Within r2SCAN, RhGe63 (space group P-43m) is found to have a bulk modulus of 71 GPa.

Within r2SCAN, Ta3GaC2 (space group P63/mmc) is found to have a bulk modulus of 244 GPa.

SrPt3Al2 (space group P6/mmm) was studied in PBEsol, where its bulk modulus equals 141 GPa.

Within r²SCAN+rVV10, SrAg2SiS4 (space group I222) is found to have a bulk modulus of 56 GPa.

SnGe2O6 (space group P42/mnm) was studied in r2SCAN, where its bulk modulus equals 234 GPa.

Within r2SCAN, Sc3IrO7 (space group Pm) is found to have a bulk modulus of 171 GPa.

Within r²SCAN+U, ZnMo8O10 (space group Cc) is found to have a bulk modulus of 134 GPa.

FeGa2Se4 (space group P-42m) was studied in r2SCAN, where its bulk modulus equals 47 GPa.

SrPb3S4 (space group Cmmm) was studied in r²SCAN+rVV10, where its bulk modulus equals 59 GPa.

LaCuW2O8 (space group P-1) was studied in r2SCAN, where its bulk modulus equals 94 GPa.

CrFeSb4 (space group P2/m) was studied in r2SCAN, where its bulk modulus equals 60 GPa.

Within PBEsol, SnGe3 (space group P-4m2) is found to have a bulk modulus of 58 GPa.